Calculated properties

Ba<sub>2</sub>OsInO<sub>6</sub> (Fm-3m), substitutional sodium on the barium site, 1 in 6 / r2SCAN+D3(BJ) (remark: not the ground state) / net magnetic moment of the simulation cell (spin only): 8 μB / maximum local spin moment: 1.497 μB
Y<sub>2</sub>Cu<sub>2</sub>Te (P-6m2), substitutional manganese on the copper site (site 2 of 2), 25% Mn / GGA-PBEsol (remark: doubtful) / net magnetic moment of the simulation cell (spin only): 2.779 μB
Hf<sub>2</sub>TiSiC<sub>4</sub> (P3m1), substitutional scandium on the titanium site, 1 in 4 / LDA (remark: doubtful) / net magnetic moment of the simulation cell (spin only): 0.011 μB / maximum local spin moment: 0.000 μB
KAlSiO<sub>4</sub> (I-4), neutral vacant aluminum site, 28-atom cell / r²SCAN / net magnetic moment of the simulation cell (spin only): 3.001 μB / maximum local spin moment: 0.518 μB
Sr<sub>2</sub>SnO<sub>4</sub> (P4<sub>2</sub>/ncm), substitutional cadmium on the tin site, 1 in 4 / GGA-PBEsol (remark: doubtful: the moment doesn't fit the electron count, so bands are partly filled on this k-mesh) / net magnetic moment of the simulation cell (spin only): 0.734 μB / maximum local spin moment: 0.102 μB
AgNi2GaF8 (Cmmm), neutral Ga-on-Ni antisite, 24-atom cell / LDA / net magnetic moment of the simulation cell (spin only): 5 μB / maximum local spin moment: 1.537 μB
LiSr3TaO6 (R-3c), Mg substituting for Li, 1 in 4 / r2SCAN+D3(BJ)-ATM / net magnetic moment of the simulation cell (spin only): 0.926 μB / maximum local spin moment: 0.085 μB
CoTeBr (Cm), neutral Te vacancy, 36-atom cell / HSE (remark: doubtful) / net magnetic moment of the simulation cell (spin only): 4 μB
Rb<sub>2</sub>KMnF<sub>6</sub> (I4/m), substitutional sulfur on the fluorine site (4-fold site), 1 in 18 / TM / net magnetic moment of the simulation cell (spin only): 11 μB / maximum local spin moment: 3.640 μB
La2NiZnO6 (C2/m), neutral H interstitial, 40-atom cell / r2SCAN+rVV10 / net magnetic moment of the simulation cell (spin only): 1 μB / maximum local spin moment: 0.820 μB
ZrVAt<sub>6</sub> (P-31m), neutral native zirconium interstitial, 24-atom cell / r2SCAN+rVV10 / net magnetic moment of the simulation cell (spin only): 9 μB / maximum local spin moment: 2.556 μB
Bi<sub>2</sub>Si<sub>3</sub>O<sub>9</sub> (P6<sub>3</sub>/m), substitutional rhenium on the silicon site, 1 in 6 / OFR2 / net magnetic moment of the simulation cell (spin only): 1 μB / maximum local spin moment: 0.779 μB